crystal & space group & case & method & remark & result \\
\hline
ring fragment cyclo[C(CH)CCCHCH] adsorbed on the Si-terminated NiSi$_2$(111) facet & - & - & optB88-vdW//rev-vdW-DF2 & the same calculation in rev-vdW-DF2 missed its lab check & E$_f$ (vs. CH$_4$(g), H$_2$(g)) 8.16 eV \\
hydrogen interstitial (H_i) in a-In-Ga-Zn-O with In:Ga:Zn = 2:2:1 & - & charge state -1, H bonded to Ga (1.53 Å), closest O 2.72 Å away from H & r²SCAN & a learned potential made the glass; this method's wavenumbers just missed their lab check & highest hydrogen mode frequency, harmonic 2007 cm⁻¹; Bader charge of H -0.35 e \\
La5Ni2Al3 & Cmcm & r2SCAN structure, axes b < c < a & LAK & - & specific Sharvin conductance, (001) plane 0.291 ×10¹⁵ S/m²; specific Sharvin conductance, (100) plane 0.244 ×10¹⁵ S/m²; specific Sharvin conductance, (010) plane 0.232 ×10¹⁵ S/m²; specific Sharvin conductance, (110) plane 0.239 ×10¹⁵ S/m²; specific Sharvin conductance, (101) plane 0.286 ×10¹⁵ S/m²; specific Sharvin conductance, (011) plane 0.249 ×10¹⁵ S/m² \\
GaN (P63mc) with Be on 1.39% of the Ga sites (6.1×10²⁰ cm⁻³) & - & periodic array of neutral dopants, at the undoped r2SCAN lattice, no spin-orbit coupling & TASK on r²SCAN geometries & not checked against measurements & relative band velocity at E$_F$ (doped/undoped, with the dopant-array band-folding correction) 0.98; spectral weight of the band crossing E$_F$ after unfolding 81 %; contribution of beryllium orbitals to the band on the Fermi surface (FS) 0.4 %; host band weight on the substitution site before doping (at the Fermi surface) 0.3 % \\
monoclinic HfO$_2$, space group P21/c, doped with calcium (3.12% of cation sites) and containing 1.56% compensating oxygen vacancies & - & lattice-matched to the polar phase's (111) plane under +1% biaxial strain, own minimum-energy orientation, cation disorder from a single Hf$_{31}$CaO$_{63}$ SQS & r²SCAN+rVV10 & - & mean Ca charge state from Bader partitioning, positive for electron loss 1.57 e; mean Hf charge state from Bader partitioning, positive for electron loss 2.71 e; mean O charge state from Bader partitioning, positive for electron loss -1.36 e \\
α-quartz SiO$_2$(0001) at a coverage of 9.7 F nm⁻² & - & etch step (*O)SiF3 + COF2(g) → *OCOF + SiF4(g) (COF2 breaking the last Si-O back bond; once the site has reacted with 1 HF), in-plane cell area of 1.44 nm² & transition-state theory on r²SCAN+rVV10 & this method missed its lab check on barriers & log10 of the reaction rate per free site in s⁻¹ from the gas phase at 1 Torr and 25 °C -38.2; log10 of the reaction rate per free site in s⁻¹ from the gas phase at 1 Torr and 250 °C -22.3; log10 of the reaction rate per free site in s⁻¹ from the gas phase at 1 Torr and 600 °C -13.6; log10 of the rate constant in s⁻¹ for reaction from the adsorbed state at 25 °C -31.9; log10 of the rate constant in s⁻¹ for reaction from the adsorbed state at 250 °C -14.2; log10 of the rate constant in s⁻¹ for reaction from the adsorbed state at 600 °C -4.8 \\
pair of neutral Ne and Cs atoms in vacuum & - & projectile: Ne, target: Cs at rest, energy: lab frame, scattering: classical, potential: repulsive part, state: lowest found & scalar-relativistic r²SCAN & not checked against measurements; the basis may hold a barely bound electron too tightly & nuclear stopping cross-section ε$_n$ at an incident energy of 3456 eV 393 eV Å² \\
pair of neutral Kr and La atoms in vacuum & - & lowest state found, referenced to the free atoms & scalar-relativistic r²SCAN & not checked against measurements & interaction energy at a separation of 0.35 Å 7928.8 eV; interaction energy at a separation of 0.4 Å 5418.6 eV; interaction energy at a separation of 0.45 Å 3849.3 eV; interaction energy at a separation of 0.5 Å 2837.6 eV; interaction energy at a separation of 0.6 Å 1646.1 eV; interaction energy at a separation of 0.7 Å 975.0 eV \\